Simulation summary

Cu(100), with half a layer of Cl in fourfold hollows (c(2×2)), recoil ejection of Cu from the surface, kick along the outward normal to the Cu atom, which has 8 Cu-Cu and 2 Cu-Cl bonds to the surface and lies 1.66 Å below the highest atom, 1.01 nm² cell at 0 K, one trajectory after a recoil of 6.634 eV, the departing fragment being the kicked atoms with any ligands that hung on them, less any that have broken away by r2SCAN molecular dynamics → peak force opposing the fragment's departure 3.03 eV/Å, elevation gain of the outgoing fragment where the pull-back force peaks 5.40 angstrom